DFT results

* Ca₂Mg₂SiGe (space group Imma, no. 74): LDA computed energy gap 0.0 eV
* CoTeMoO₆ (space group P2₁2₁2, no. 18), nanosheet, thickness of 2 layers: HSE06 (remark: not the ground state) computed energy gap 3.3 eV
* Ir₃Rh (space group I4/mmm, no. 139), (100) slab, 3.8 Å thick: HISS computed energy gap 0.0 eV
* BaScAuSe₃ (space group P2₁/m, no. 11): PBEsol computed energy gap 0.2 eV
* LaIr₂GaGe (space group P4/nmm, no. 129), (100) slab, 6.3 Å thick: HSE06 computed energy gap 0.0 eV
* SnSi₃C₂Ge₂ (space group Fmm2, no. 42), (110) slab, 12.3 Å thick: BEEF-vdW computed energy gap 0.3 eV
* Pt₂Pd₈Bi (space group C2/m, no. 12), (100) slab, 6.9 Å thick: HSE06 computed energy gap 0.0 eV
* Sc₂ZrN₃, (001) surface slab, ~10 Å thick ({110} of the parent cubic lattice), outermost Sc replaced by Al: HISS computed energy gap 0.0 eV